Computed values

Task: estimate the HSE06+D3 result for C$_{6}$H$_{2}$B$_{2}$Cl$_{2}$S$_{4}$ [P-1, No. 2] (P = 2 GPa).
Answer: volume 15.5 Å3/atom

Q: What does r²SCAN give for Nb2WMoO8 [Cmmm]?
A: The electronic density of states near the Fermi level (within about 0.4 eV) is 0.285 states/eV per atom, the spin polarisation near the Fermi level is -37.28 %, the shear modulus (VRH average) is 92.95 GPa, the E$_{Hill}$ is 247.4 GPa, the largest local magnetic moment (spin contribution) is 1.482 μ_B and the ν$_{VRH}$ is 0.331.

Task: estimate the rev-vdW-DF2 result for Bi$_{2}$In [P6/mmm, No. 191] (uniaxially strained by -0.8% along [1-100]) (remark: doubtful).
Answer: average electron speed at the Fermi level 10.15 10⁵ m/s

Q: What does MACE-MPA-0 (machine-learned potential) give for BiNiO$_{4}$ [I4$_{1}$md, No. 109]?
A: The bulk modulus is 102 GPa.

Q: What does r²SCAN give for NbAg2 [Immm] (remark: doubtful)?
A: The average electron speed at the Fermi level is 3.818 10⁵ m/s.

Q: What does SOGGA give for BaAuGa2 [Cmcm]?
A: The volume is 23.5 Å3/atom.

Q: What does HSE06 give for Ga$_{4}$HfMn$_{2}$ [Immm, No. 71]?
A: The magnetic moment per atom is 1.13 μ_B/atom.

Task: estimate the SevenNet-l3i5+D3(BJ) (machine-learned potential) result for ZrGeO4 [I-4m2].
Answer: lowest zone-centre optic mode frequency (negative when imaginary) 130.2 cm^-1

Q: What does r²SCAN give for Ir$_{7}$Ni$_{2}$Rh [P3m1, No. 156] (uniaxially strained by -3% along [0001])?
A: The calculated energy band gap is 0.00 eV.

Task: estimate the vdW-DF2 result for IrMgSn$_{2}$ [Cmcm, No. 63].
Answer: electronic density of states near the Fermi level (within about 0.2 eV) 0.406 states/eV per atom

Task: estimate the PBEsol result for Ag$_{2}$GeS$_{2}$Se$_{2}$Zn [Fmm2, No. 42].
Answer: lowest zone-centre optic mode frequency (negative when imaginary) 36.81 cm^-1

Q: What does r²SCAN give for FeNi$_{4}$Pd$_{4}$ [I4/mmm, No. 139] ((110) biaxial strain, ε = -1.5%)?
A: The volume is 12.7 Å3/atom.